DFT results

| Formula | Symmetry | Case | Functional | Remark | Conduction-band effective mass [m_e] |
|---|---|---|---|---|---|
| Ca2SrP2O8 | R-3m | +2.4% uniaxial strain parallel to [0001] | DFT-r2SCAN | - | 1.55 |
| Zn3GeO4 | R3m | - | DFT (LDA) | - | 0.16 |
| Ti2SiO6 | C2 | -1% uniaxial strain parallel to [001] | AM05 | doubtful | 1.49 |
| Th2N2BrCl | P2_1/m | - | r2SCAN+rVV10 | - | 0.66 |
| Cu3In2GaO6 | P-3m1 | - | WC | - | 0.48 |
| CsH2SbO4 | P2_1 | under biaxial strain of -2.25% in the (001) plane, other dimensions fixed | PBE+D3 | - | 0.61 |
| WMoO6 | Pm | - | rev-vdW-DF2 | doubtful | 0.73 |
| PbHfO2S | P4/mmm | external pressure of 3 GPa | optB86b-vdW | - | 0.17 |
| MgCdZn2S4 | Amm2 | +3.6% biaxial strain in the (010) plane | DFT-r2SCAN | - | 0.19 |
| InBN2 | P3m1 | - | MS2 | - | 0.17 |
| CdZn3S4 | Amm2 | - | DFT-PBEsol | - | 0.15 |
| ScGaN2 | P3m1 | +1.5% isotropic strain within the (11-20) plane | DFT (LDA) | - | 0.22 |
| K2CuBiBr6 | Fm-3m | external pressure of 2 GPa | DFT-PBE | - | 0.28 |
| LaYO3 | P-3m1 | +1.6% isotropic strain within the (0001) plane | DFT (LDA) | - | 1.04 |
| Sn3N4 | P31c | - | DFT-r2SCAN | - | 0.12 |
| MoSSe | P-6m2 | +2.25% shear strain between [11-20] and [1-100] | PBE+D3(BJ) | - | 0.64 |